Computed values

Compound & Space group & measured & Functional & Heat of formation [eV per atom] \\
\hline
Ga₂Rh₂Ce & P4/nmm & - & PBE & -0.8 \\
TlS & Pa-3 & TlS (I4/mcm): formation enthalpy = -52.72 kJ/mol (298 K) & r2SCAN & -0.2 \\